Calculated properties

When MgCd2Sn (P4/mmm, no. 123) is calculated with DFT-PBEsol (remark: doubtful), the mean Fermi speed is 11.74 10⁵ m/s.

When VNi3 (I4/mmm, no. 139) (cell parameters taken from TaNi3) is calculated with LAK, the mean Fermi speed is 2.877 10⁵ m/s, the electron spin polarization in an energy window around EF is 14.07 % and the max. atomic spin moment ms is 0.451 Bohr magnetons.

We ran DFT (r2SCAN) on PtCuAl2 (P-6m2) (remark: doubtful) and found that its mean Fermi speed is 7.089 10⁵ m/s.

When hcp Ba (P6_3/mmc, no. 194) (relaxed from Cmcm) is calculated with DFT (r2SCAN) (remark: doubtful), the mean Fermi speed is 2.397 10⁵ m/s.

We ran DFT-PBEsol on TaAu (P4/nmm, no. 129) and found that its mean Fermi speed is 5.153 10⁵ m/s.

When ScRhAu2 (P4/mmm, no. 123) is calculated with TM (remark: doubtful), the mean Fermi speed is 4.322 10⁵ m/s.

We ran mBEEF on Mg2AuRh (P4/mmm, no. 123) (remark: doubtful) and found that its mean Fermi speed is 6.057 10⁵ m/s.

We ran MS1 on TaSb2 (I4/mmm, no. 139) (remark: doubtful) and found that its mean Fermi speed is 7.544 10⁵ m/s.